Simulation summary

| crystal | symmetry | system | theory | remark | result |
|---|---|---|---|---|---|
| amorphous ZrO2 between TiN(001) electrodes with 5.2 more O per nm² | - | N atom (bonded to 5 Ti at 1.98 to 2.44 Å; 2.7 Å from the defect's centre; in the electrode's outer plane) at interstitial O (1.9 Å into the amorphous ZrO2 from the electrode's outer plane) in a stack | r²SCAN | one small model of the interface; includes a wider rearrangement of the stack | topological (Bader) charge of N in the ground state -1.62 e |
| clean (110) facet of W | - | reaction [C5H13O2Si]* + Ru(tmm)(CO)3 → [C5H13O2Si]Ru(tmm)(CO)2* + CO (Ru(tmm)(CO)3 = tricarbonyl(trimethylenemethane)ruthenium) at a full inhibitor layer of trimethoxy(propyl)silane (bound by Si(nPr)(OMe)3 → SiC5H13O2* + CH2O* + ½ H2; 2.0 per nm²), supercell area 1.48 nm², p_gas = 10 Pa | transition-state theory on rev-vdW-DF2//r²SCAN+rVV10 | not checked against measurements; an unconfirmed saddle; the separated products may be too high; with estimated vibrations | log10 of the site-normalized net reaction rate in s⁻¹ at 150 °C, with competing channels neglected -19.2; log10 of the site-normalized net reaction rate in s⁻¹ at 250 °C, with competing channels neglected -15.5; log10 of the site-normalized net reaction rate in s⁻¹ at 350 °C, with competing channels neglected -13.1 |
| gaseous CF3CH2I | - | name: 1,1,1-trifluoro-2-iodoethane | ωB97M-V//ωB97X-D3(BJ) | - | vertical ionization potential 9.84 eV; IE_ad 9.75 eV |
| gas-phase dissociation ZrF2(NMe2) → ZrF2 + NMe2 | - | - | CCSD(T)//ωB97X-D3(BJ) | not checked against measurements; a ground state's spin is unsure | BDE(0 K) 4.26 eV |
| clean (111) facet of Cu | - | reaction RuO4 → RuO3* + O* at a full inhibitor layer of acetylacetone (enol) (bound by Hacac → C5H7O2* + ½ H2; 2.7 per nm²), less one molecule per cell,, A = 1.48 nm² per cell | r²SCAN+rVV10 | - | transition-state Ru–O distance (reacting atoms) 2.63 Å; transition-state Ru–Cu distance (reacting atoms) 2.59 Å; transition-state O–Cu distance (reacting atoms) 1.88 Å |
| the reactant complex of the gas-phase abstraction WF6 + CH3 → WF5 + CH3F | - | doublet | ωB97X-D3(BJ) | - | S − S(separated reactants) at 298 K and 1 bar -69.2 J/(mol K); total Hirshfeld charge of the reactant 1 fragment -0.01 e; fragment spin population of reactant 1 0.03 |
| solid Hf(thd)3(NO3) | - | molecular solid, space group P1̄, 2 f.u. per primitive cell, ordered approximation to the disordered crystal | rev-vdW-DF2 | - | volumetric mass density 1.410 g/cm^3 |
| a-InGaZnO (In:Ga:Zn = 2:1:2) | - | O atom (bonded to 1 In, 1 Ga and 1 Zn; to 1 In, 1 Ga and 2 Zn without the defect; 2.83 Å from the defect) at an O vacancy holding one H (charge +1; as H on metal; the missing O was bonded to 1 In, 1 Ga and 1 Zn; nearest metals Ga at 1.6 Å, Zn at 2.0 Å, In at 2.4 Å, Zn at 3.5 Å and Zn at 3.7 Å) | LAK on r²SCAN geometries | such values missed their lab check; a learned potential made the glass | C_Q(¹⁷O) 3.98 MHz |
| H-covered NiAl(110) at a coverage of 4.3 H atoms/nm², starting from the clean surface | - | removal of one surface atom as Ni(g), surface area of 0.92 nm² per cell | RPBE//r²SCAN+rVV10 | not checked against measurements; an upper bound | removal energy at the easiest site found, with any ligands taken from the surface 5.09 eV |
| the aqueous oxidation of the Si-H bond of SiH(SiH3)2-H (a cluster model of silicon) by H2O2 with F⁻ | - | 3 further explicit waters, etchant at 1 mol/L, its parts already together, multistep oxidation | ωB97M-V/SMD//B3LYP-D4 | this method missed its lab check | gas-phase electronic term ΔE‡_gas of the Gibbs energy of activation at 25 °C 45.9 kJ mol⁻¹; continuum solvation contribution to the Gibbs energy of activation at 25 °C 42.1 kJ mol⁻¹; zero-point energy contribution to the Gibbs free energy of activation at 25 °C -6.2 kJ mol⁻¹; thermal enthalpy component of the free energy barrier at 25 °C 4.1 kJ mol⁻¹; entropy term (-TΔS) of the free energy barrier at 25 °C 39.6 kJ mol⁻¹ |
| InGaZnO₄ | P2/m | Sn_In–Zn_Ga center, Ga and Zn ordered in rows, charge +1, spin 1/2, on the In site with 6 O at a mean 2.19 Å, about Cs symmetry, nucleus: Ga with 5 O at 1.89 to 2.00 Å, 1.94 Å from the atom with the most spin | PBEsol on HSE06 geometries | not a gapped ground state in this method; the isotropic part lacks core polarization | isotropic hyperfine parameter a(⁶⁹Ga) -45.3 MHz; axial hyperfine coupling constant b of ⁶⁹Ga (with A∥ = a + 2b) 0.11 MHz |
| the aqueous cleavage of the Si-O bond of SiF3-OSi(OH)3 (a cluster model of SiO2) by acid hydrolysis with H3O⁺ | - | 3 further explicit waters, etchant at 1 mol/L, associative path | ωB97M-V/SMD//B3LYP-D4 | this method missed its lab check; probably too high, as the hydronium must stay beside the bond | complexation free energy at 25 °C (reactant complex minus separated reactants) 34.2 kJ mol⁻¹; ΔG‡(TS1) vs. separated reactants (Si–O formation, 25 °C) 53.2 kJ mol⁻¹; ΔG(INT1, adduct) at 25 °C relative to separated reactants 43.6 kJ mol⁻¹; TS2 free energy vs. free reactants (2 H transfers, 25 °C) 58.2 kJ mol⁻¹; G_rel of intermediate 2 (adduct, 25 °C, reference: reactants at infinite separation) 56.0 kJ mol⁻¹; ΔG(separated reactants → H-transfer TS3) at 25 °C 67.8 kJ mol⁻¹ |
| partially F-substituted Si(100)-(2×1):H (one H per dimer atom, 0.8 H nm⁻² exchanged for F) | - | reaction H(surface) + HF(g) → F(surface) + H2(g), surface area of 1.18 nm² per cell | RPBE//r²SCAN+rVV10 | r2SCAN+rVV10 missed its lab check on metals | average reaction energy from zero to this coverage -0.85 eV |
| exit-channel complex of the gas-phase Al(CH₃)₂Cl + Si₂H₆ → AlH(CH₃)Cl + CH₃SiH₂SiH₃ ligand exchange | - | spin multiplicity 1 | ωB97X-D3(BJ) | - | r(Si–C) for the bond made in the reaction 1.86 Å; Si-C MBO (bond formed on reaction) 1.15 |
| amorphous In-Ga oxide (In:Ga = 1:1) | - | O atom (bonded to 1 In and 2 Ga at 1.87 to 2.20 Å), defect-free, quenched sample 4 | LAK on r²SCAN geometries | such values missed their lab check; a learned potential made the glass | C_Q(¹⁷O) 3.32 MHz |
| Y-doped wurtzite Al₀.₆₇Sc₀.₃₃N with Y on 16.7% of cation sites | - | (0001) layer biaxially strained by +3%, one Al₂₄Sc₁₆Y₈N₄₈ quasirandom cell, no configurational averaging | PBEsol | the same calculation in r2SCAN+rVV10 missed its lab check | piezoelectric coupling coefficient kt^2 24.2 % |